Calculated properties

- TaCrGaC(11-20) slab [P-3m1], slab thickness = 7.5 Å: HSE06 (remark: doubtful) WF 3.9 eV
- Sc4Pd2NiZn(11-20) slab [R-3m], slab thickness = 6.9 Å: r2SCAN WF 3.5 eV
- Mo2GaC, (10-10) film, about 8 Å thick: HISS WF 4.2 eV
- Nb3Au(110) slab [P4/mmm], slab thickness = 4.8 Å: optB88-vdW WF 4.0 eV
- SrRhZn, (100) surface slab, ~9 Å thick, indexed on the ordered crystal's axes, outermost Rh replaced by Co: rVV10 WF 3.3 eV
- Mg3Zr4, (101) film, about 9 Å thick ({771} on the underlying cubic axes), with Cd for the outermost Mg: PBEsol WF 3.6 eV
- Ti2VMo2, (0001) surface slab, ~14 Å thick, indexed on the ordered crystal's axes, outermost Ti replaced by Hf: r2SCAN WF 3.1 eV
- YCuP(11-20) slab [P-6m2], slab thickness = 11.7 Å: LDA WF 4.1 eV
- GaAlB2P4(010) slab [Cm], slab thickness = 5.2 Å: PBEsol WF 5.4 eV
- Co2Ni3Cu2(100) slab [I4mm], slab thickness = 6.1 Å: PBEsol WF 4.6 eV
- MoIr, (110) surface slab, thickness ≈ 10 Å, indexed as {100} in the underlying cubic cell: vdW-DF3-opt2 WF 4.9 eV
- Ta5VMo4(110) slab [P4/mmm], slab thickness = 9.0 Å: vdW-DF3-opt2 WF 4.8 eV